MgCoRh2 (space group Fm-3m) / GGA-PBE / lowest energy among non-FM spin configurations, referenced to FM: 46.4 meV per magnetic atom
Ac₂Ti₂As₂O₃ (space group I4/mmm, #139) / r2SCAN meta-GGA (remark: the magnetic order is undecided) / lowest energy among non-FM spin configurations, referenced to FM: 0.0 meV per magnetic atom
Mn4FeCo2 (space group P4/nmm) / r2SCAN meta-GGA / lowest energy among non-FM spin configurations, referenced to FM: -143.3 meV per magnetic atom
Ac2MnPdO6 (space group Fm-3m) / r²SCAN+U / lowest energy among non-FM spin configurations, referenced to FM: -95 meV per magnetic atom
V₅F₁₂ (space group C2, #5) / r²SCAN+U / lowest energy among non-FM spin configurations, referenced to FM: -22 meV per magnetic atom
CrVO₃(OH) (space group Pm, #6) / r²SCAN+U+rVV10 / lowest energy among non-FM spin configurations, referenced to FM: 23 meV per magnetic atom
CuFeO(PO4) (space group C2/c) / r2SCAN meta-GGA / lowest energy among non-FM spin configurations, referenced to FM: -84 meV per magnetic atom
Fe₂VO₅ (space group C2/c, #15) / r²SCAN+U / lowest energy among non-FM spin configurations, referenced to FM: -71 meV per magnetic atom